DFT results

Calculations on GaFe2Mn (P4/mmm, no. 123) with optB86b-vdW+SOC yield a total magnetic moment per atom of 1.46 μB per atom.
With r²SCAN+SOC, we obtain for W5Si3 (I4/mcm, no. 140) (+1.6% (110) biaxial strain) a calculated band-gap energy of 0.00 eV. In experiments on unstrained W5Si3 (I4/mcm), the band gap is 0 eV (a metal, no gap).
With r2SCAN, we obtain for InSc4B2N7 (R-3m, no. 166) (at a pressure of 4.5 GPa) a length of lattice vector a of 3.042 Å, a lattice parameter c of 51.38 Å, a ρ_calc of 5.012 g/cm³, a nearest-neighbor distance averaged over all atoms of 2.117 Å and an average nearest-neighbor distance at the 6-coordinate B site of 2.009 Å.
Calculations on TlAlAg2S4 (I-4, no. 82) with r2SCAN yield a cell volume per atom of 23.3 Å³ per atom.
With PBEsol, we obtain for Ti2TaSi3 (Cmmm) an E_form of -0.52 eV/atom.
Calculations on ZnHg2MgTe4 (P-4m2, no. 115) with CHGNet 0.3.0 (machine-learned potential) yield a cell volume per atom of 34.2 Å³ per atom.
With HSE06, we obtain for YLa3Mg2O8 (Amm2, no. 38) a calculated band-gap energy of 4.04 eV.
With PET-MAD-S 1.6 (machine-learned potential), we obtain for Zn4SSe2Te (Pmm2, no. 25) (at a pressure of 1 GPa) a cell volume per atom of 22.9 Å³ per atom.
With PBEsol, we obtain for SnSrF6 (R-3, no. 148) an electron effective mass of 0.73 mₑ.
With OFR2, we obtain for CuUP2 (P4/nmm, no. 129) an E_form of -0.66 eV/atom.
With PET-OMAD-S (machine-learned potential), we obtain for Mg2CdHg2Te5 (C222) a cell volume per atom of 34.0 Å³ per atom.
Calculations on AlCoCa2O6 (C2/m, no. 12) with r2SCAN yield a calculated band-gap energy of 0.00 eV.
With RS-DDH, we obtain for MoF6 (Im-3m) (at 6 GPa) a calculated min. direct gap of 8.561 eV.
With PBEsol, we obtain for AlLuB2O6 (R-3, no. 148) (+2.4% (0001) biaxial strain) a cell volume per atom of 9.7 Å³ per atom.
With PET-OMat-S (machine-learned potential), we obtain for ScTi3P2 (I4mm) (remark: without LO-TO splitting) a top zone-centre optical mode of 364 cm^-1.
With PBEsol, we obtain for Zn3HfRh8 (P3m1) an electronic DOS in a window of about ±0.4 eV centered on the Fermi energy of 0.718 states/eV per atom.